{"compound": "Mg₂Pb₂S₃Se", "space_group": "Pm, No. 6", "system": "antimony replacing sulfur (SbS) (site 3 of 3), 1 in every 12 substituted", "method": "r2SCAN+rVV10", "substitutional energy [eV]": 3.25}
{"compound": "Ag₅Pd", "space_group": "Cmmm, No. 65", "system": "gold replacing palladium (AuPd), 1 in every 6 substituted", "method": "PBEsol", "remark": "doubtful", "substitutional energy [eV]": 0.06}
{"compound": "Be₂CsI₅", "space_group": "C2, No. 5", "system": "tellurium replacing iodine (TeI) (site 1 of 3), 1 in every 20 substituted", "method": "r2SCAN", "substitutional energy [eV]": 1.90}
{"compound": "Cl₆In₂NaSc", "space_group": "R3, No. 146", "system": "tellurium replacing chlorine (TeCl) (next to 1 Na and 1 Sc), 1 in every 18 substituted", "method": "MACE-MPA-0 (machine-learned potential)", "substitutional energy [eV]": 2.36}
{"compound": "2H-NbSe₂", "space_group": "P6₃/mmc, No. 194", "system": "hafnium replacing niobium (HfNb), 1 in every 8 substituted", "method": "optB88-vdW", "remark": "doubtful: it includes the strain energy of another functional's geometry", "substitutional energy [eV]": -0.81}
{"compound": "ordered MgS₀.₂₅Te₀.₇₅", "space_group": "Pmm2, No. 25", "system": "phosphorus replacing sulfur (PS), 1 in every 4 substituted", "method": "r2SCAN+D3(BJ)-ATM", "remark": "doubtful: it includes the strain energy of another functional's geometry", "substitutional energy [eV]": 3.22}
{"compound": "Ca2MgZn3", "space_group": "P63/mmc", "system": "Cu substituting for Mg, 1 in 6", "method": "PET-MAD-S 1.6 (machine-learned potential)", "substitutional energy [eV]": 0.01}
{"compound": "Cu2ZnSnS4", "space_group": "Pmn21", "system": "Hg substituting for Zn, 1 in 4", "method": "MACE-MPA-0 (machine-learned potential)", "substitutional energy [eV]": 1.34}
{"compound": "HfRh2Ga", "space_group": "I4/mmm", "system": "Ni substituting for Rh, 1 in 16", "method": "HSE06", "substitutional energy [eV]": 1.44}
{"compound": "CrVO4-type InO₄V", "system": "selenium replacing vanadium (Se(V)), 1 in every 6 substituted", "method": "PBEsol", "substitutional energy [eV]": 7.14}
{"compound": "CaGaRh₂Si", "space_group": "I4mm, No. 107", "system": "zinc replacing silicon (ZnSi), 1 in every 5 substituted", "method": "r2SCAN", "substitutional energy [eV]": 1.64}
{"compound": "Ca₂CuO₃", "space_group": "Immm, No. 71", "system": "aluminum replacing copper (AlCu), 1 in every 5 substituted", "method": "r2SCAN+SOC", "remark": "doubtful: it includes the strain energy of another functional's geometry", "substitutional energy [eV]": -3.52}
{"compound": "NaCl-type OSr", "system": "bismuth replacing strontium (BiSr), 1 in every 16 substituted", "method": "WC", "remark": "doubtful: it includes the strain energy of another functional's geometry", "substitutional energy [eV]": 5.71}
{"compound": "Ba₃O₉Ru₂Zr", "space_group": "P6₃/mmc, No. 194", "system": "sulfur replacing oxygen (SO) (next to 2 Ru), 1 in every 18 substituted", "method": "r2SCAN+D3(BJ)-ATM", "substitutional energy [eV]": 2.52}
{"compound": "Mg3Y3PtSi2", "space_group": "P31m", "system": "Zn substituting for Si, 1 in 12", "method": "MS0", "remark": "doubtful: it includes the strain energy of another functional's geometry", "substitutional energy [eV]": 1.18}
{"compound": "MnSe", "space_group": "I-4m2, No. 119", "system": "copper replacing manganese (CuMn), 1 in every 16 substituted", "method": "LDA", "remark": "doubtful: it includes the strain energy of another functional's geometry", "substitutional energy [eV]": 0.55}
{"compound": "Si4C3Ge", "space_group": "Pmn21", "system": "P substituting for C (site 1 of 3), 1 in 12", "method": "LDA", "remark": "doubtful: it includes the strain energy of another functional's geometry", "substitutional energy [eV]": 1.43}
{"compound": "A15 IrTi₃", "space_group": "Pm-3n, No. 223", "system": "gallium replacing titanium (GaTi), 1 in every 24 substituted", "method": "LDA", "remark": "doubtful: it includes the strain energy of another functional's geometry", "substitutional energy [eV]": -0.42}
{"compound": "Co₄TiW", "space_group": "P-6m2, No. 187", "system": "vanadium replacing titanium, 1 in every 6 substituted", "method": "PBEsol", "substitutional energy [eV]": 0.74}
{"compound": "PbS₂Sn", "space_group": "Pmmm, No. 47", "system": "arsenic replacing sulfur (AsS) (next to 2 Pb and 4 Sn), 1 in every 12 substituted", "method": "PET-OMat-S (machine-learned potential)", "substitutional energy [eV]": 1.12}
{"compound": "AgAlSe₂", "space_group": "P4₂/m, No. 84", "system": "cadmium replacing aluminum (CdAl), 1 in every 8 substituted", "method": "BLYP", "remark": "doubtful: it includes the strain energy of another functional's geometry", "substitutional energy [eV]": 2.70}
{"compound": "Cd₆S₂Se₅Zn", "space_group": "R3m, No. 160", "system": "indium replacing cadmium (InCd) (site 1 of 6), 1 in every 24 substituted", "method": "LDA", "remark": "doubtful: it includes the strain energy of another functional's geometry", "substitutional energy [eV]": 0.57}
{"compound": "InGa5S6", "space_group": "P3m1", "system": "Zn substituting for In, 1 in 4", "method": "MACE-MPA-0+D3(BJ) (machine-learned potential)", "substitutional energy [eV]": 0.07}
{"compound": "AlNTi₂ MAX phase", "system": "selenium replacing nitrogen (SeN), 1 in every 8 substituted", "method": "LDA", "remark": "doubtful: it includes the strain energy of another functional's geometry", "substitutional energy [eV]": 5.44}